When the (100) surface of Pt4Cu5 [I4/mmm] (3.9 Å film) is calculated with PBEsol (remark: doubtful), the density of states within about 0.2 eV of the Fermi level is 1.079 states/eV per atom.
When a (10-11) film of Ir3Sn4 (~7 Å thick, outermost Sn replaced by Ge) is calculated with HSE06 (remark: doubtful), the density of states within about 0.2 eV of the Fermi level is 0.385 states/eV per atom.
When ZrAg5 [P4/mmm, No. 123] is calculated with OFR2, the density of states within about 0.2 eV of the Fermi level is 0.491 states/eV per atom.
When the (110) NbW2Ge2Si4 surface [I4mm, No. 107] (4.6 Å slab) is calculated with HSE06, the density of states within about 0.2 eV of the Fermi level is 0.416 states/eV per atom.
We ran r2SCAN+rVV10 on the (100) ScNiCu surface [Cmcm, No. 63] (3.9 Å slab) and found that its density of states within about 0.2 eV of the Fermi level is 0.653 states/eV per atom.
When the (110) Mg4La2AuAg surface [Amm2, No. 38] (6.0 Å slab) is calculated with TM (remark: doubtful), the density of states within about 0.2 eV of the Fermi level is 0.842 states/eV per atom.
We ran r2SCAN on Ti2ZnSn [I4/mmm, No. 139] and found that its density of states within about 0.2 eV of the Fermi level is 0.682 states/eV per atom and its mean Fermi velocity is 3.647 10⁵ m/s.
When the (010) TiNi5 surface [Cmmm, No. 65] (21.1 Å slab) is calculated with LDA, the density of states within about 0.2 eV of the Fermi level is 1.093 states/eV per atom.
We ran PBEsol on the (110) Pd2NiAu3Sn6 surface [C2/m, No. 12] (4.0 Å slab) and found that its density of states within about 0.2 eV of the Fermi level is 0.469 states/eV per atom.
We ran rVV10 on a sheet of Ta2WS5Se [Cm] (1 layer) and found that its density of states within about 0.2 eV of the Fermi level is 0.611 states/eV per atom.
We ran TASK on NbMoSi [P-62m, No. 189] and found that its density of states within about 0.2 eV of the Fermi level is 0.347 states/eV per atom.
When the (100) SrPt2GaAl surface [I-4m2, No. 119] (10.5 Å slab) is calculated with TM, the density of states within about 0.2 eV of the Fermi level is 0.482 states/eV per atom.
We ran HSE06 on Ir2NiCu2Al5 [Amm2, No. 38] and found that its density of states within about 0.2 eV of the Fermi level is 0.189 states/eV per atom.
When the (100) TaNb7 surface [I4/mmm, No. 139] (11.6 Å slab) is calculated with BEEF-vdW, the density of states within about 0.2 eV of the Fermi level is 1.450 states/eV per atom.
When the (110) HfRuSb surface [F-43m, No. 216] (17.7 Å slab) is calculated with r2SCAN, the density of states within about 0.2 eV of the Fermi level is 0.986 states/eV per atom.
We ran MS-B86bl on Mg4In3Ga2 [C2/m] and found that its density of states within about 0.2 eV of the Fermi level is 0.408 states/eV per atom.
When the (111) PuRh3 surface [Pm-3m, No. 221] (6.8 Å slab) is calculated with PBEsol, the density of states within about 0.2 eV of the Fermi level is 4.138 states/eV per atom.
When the (100) NiAl2 surface [I4/mmm, No. 139] (8.0 Å slab) is calculated with PBEsol, the density of states within about 0.2 eV of the Fermi level is 0.619 states/eV per atom.
When Y3NiSn5 [P-62m, No. 189] is calculated with PBEsol, the density of states within about 0.2 eV of the Fermi level is 0.596 states/eV per atom.
When the (100) surface of YbCu2Si2 [I4/mmm] (7.8 Å film) is calculated with r2SCAN+SOC, the density of states within about 0.2 eV of the Fermi level is 2.024 states/eV per atom.
When the (110) Sc4AgZn surface [P4/mmm, No. 123] (9.2 Å slab) is calculated with HSEsol, the density of states within about 0.2 eV of the Fermi level is 0.733 states/eV per atom.
When the (110) surface of Ti3Te4 [C2/m] (3.6 Å film) is calculated with MVS, the density of states within about 0.2 eV of the Fermi level is 1.874 states/eV per atom.
When the (100) BaIr2Sn2 surface [P4/nmm, No. 129] (9.1 Å slab) is calculated with TASK, the density of states within about 0.2 eV of the Fermi level is 0.509 states/eV per atom.
When a (100) film of LaIrAl3 (thickness ≈ 9 Å) is calculated with rev-vdW-DF2 (remark: doubtful), the density of states within about 0.2 eV of the Fermi level is 0.622 states/eV per atom.